According to DFT (r2SCAN), the P42/nmc polymorph of HfO2 with an overall cation-site Y occupancy of 6.25%, a compensating O-site vacancy fraction of 1.56% and the dopants ordered to fill contiguous cation planes one at a time, perpendicular to the polar polymorph's c axis (stress-free, Hf30Y2O63 cell) (remark: the same calculation in r2SCAN+rVV10 missed its lab check) has an energy relative to the polar Pca21 phase of 40.5 meV per formula unit. At the RPBE//rev-vdW-DF2 level, Al(CH3)3 adsorbed on Al-terminated γ-TiAl(110) precovered with 3.7 CH3CH(CH3)O per nm² (1.37 nm² cell) (remark: the same calculation in rev-vdW-DF2 missed its lab check on clean surfaces; an adsorbed state may be short-lived; it may split as it lands; the search may have missed a lower arrangement of the layer) shows an adsorption energy (negative if bound) of 0.18 eV. According to LAK on r2SCAN geometries, an O atom (bonded to 2 In and 2 Zn; 3.32 Å from the defect) at an O vacancy holding one H (charge -1; as H on metal; the missing O was bonded to 2 In and 2 Zn; nearest metals Zn at 1.5 Å, In at 1.7 Å, Zn at 2.1 Å, In at 2.5 Å and In at 3.5 Å) in amorphous mixed oxide of indium, gallium and zinc in the atomic proportions 2:1:3 (remark: such values missed their lab check; a learned potential made the glass; it may ionize in a larger cell; metals trap two of the electrons, and in HSE06 such forms are almost never as stable as charge +1; the sign means little, as η is near 1) has a quadrupole coupling C_Q of ¹⁷O of -1.68 MHz. At the optB88-vdW//rev-vdW-DF2 level, N2_ad on the iridium (111) facet already bearing Cp ligands at a surface density of 1.9 nm⁻² (1.61 nm² cell) (remark: the same calculation in rev-vdW-DF2 missed its lab check on clean surfaces; the layer has a lower arrangement that the search missed; the clean surface's cell may differ in width) shows a change in adsorption energy from the clean surface (positive if weaker) of 0.01 eV. At the DFT (r2SCAN) level, an O atom (bonded to 2 In and 2 Zn; 2.94 Å from the defect) at an O vacancy holding two H (charge +2; as one H on metal and a hydroxyl; the missing O was bonded to 3 In; nearest metals In at 1.9 Å, In at 2.3 Å, In at 2.7 Å, Zn at 3.3 Å and Zn at 3.4 Å) in amorphous In-Zn oxide (In:Zn = 1:1) (remark: such values missed their lab check; a learned potential made the glass; includes a lasting rearrangement of the glass) shows a quadrupole coupling C_Q of ¹⁷O of 2.18 MHz and a field-gradient asymmetry η of 0.50. According to DD-r2SCAN, a complex of a scandium-on-silicon substitution and an aluminum-on-silicon substitution in 4H-silicon carbide (in its lowest form at each charge) (remark: the spin is unsure; not checked against measurements) has a relaxation volume (charge 0) of 12.3 Å³, a slope of the formation energy with tensile biaxial strain in the (001) plane (charge 0) of -399 meV/%, a slope of the formation energy with tensile strain under uniaxial stress along [100] (charge 0, minimum over orientations) of -160 meV/% and a slope of the formation energy with tensile strain under uniaxial stress along [100] (charge 0, maximum over orientations) of -158 meV/%. According to r2SCAN ΔSCF on r2SCAN+rVV10 geometries, a C atom (in C6H20AlN3; bonded to 3 H and N; C-N 1.48 Å; one of 5 alike) of reacted Al(NMe2)3 (turned into C6H20AlN3 (with H2 from the slab, on O)) on α-quartz SiO2(0001) with 9.7 geminal silanols per nm² (coverage 0.70 per nm²) (remark: its lab check passed, but had no case like this; other products may be lower) has a core-level C 1s binding energy (from the vacuum level of the adsorbate-free surface, calibrated to one measured line) of 292.26 eV. At the DFT (r2SCAN) level, a complex of a carbon-on-arsenic substitution and a carbon-on-arsenic substitution in CuAu-type InGaAs2 (an ordered alloy, in its lowest form at each charge) (remark: the pair may not be bound; not checked against measurements) shows a relaxation volume (charge -2, Fermi level at the valence band top) of -57.5 Å³, a relaxation volume (charge -2, Fermi level at the conduction band bottom) of -88.2 Å³, a slope of the formation energy with tensile biaxial strain in the (001) plane (charge -2, Fermi level at the valence band top) of 310 meV/%, a slope of the formation energy with tensile strain under uniaxial stress along [100] of the tetragonal cell (charge -2, Fermi level at the valence band top, minimum over orientations) of 141 meV/% and a slope of the formation energy with tensile strain under uniaxial stress along [100] of the tetragonal cell (charge -2, Fermi level at the valence band top, maximum over orientations) of 164 meV/%.